Simulation summary

Crystal	System	Theory	Remark	Sphere-projected s population difference for the same atom (defective minus defect-free)
amorphous InGaZnO₄ with a low mass density of 5.53 g cm⁻³	In atom (with a share of the trapped electrons; neighbours O at 2.12, 2.13 and 2.13 Å; nearest metal Zn at 2.58 Å; 3.79 Å from the defect) at an O vacancy holding one H (charge -1; as H on metal; the missing O was bonded to 1 Ga and 2 Zn; nearest metals Zn at 1.8 Å, Zn at 2.5 Å, Ga at 2.7 Å, Zn at 3.4 Å and Ga at 3.8 Å)	DFT-r2SCAN	a learned potential made the glass; metals trap two of the electrons, and in HSE06 such forms are almost never as stable as charge +1	0.16
amorphous In-Ga-Zn oxide (In:Ga:Zn = 5:1:3)	In atom (with a share of the trapped electrons; neighbours O at 2.12, 2.14 and 2.30 Å; nearest metal Ga at 2.71 Å; 2.6 Å from the defect) at an O vacancy holding one H (charge -1; as H on metal; the missing O was bonded to 1 Ga and 2 Zn; nearest metals Zn at 2.0 Å, Zn at 2.0 Å, Ga at 2.1 Å, In at 2.6 Å and Ga at 3.3 Å)	DFT-r2SCAN	a learned potential made the glass; metals trap two of the electrons, and in HSE06 such forms are almost never as stable as charge +1	0.15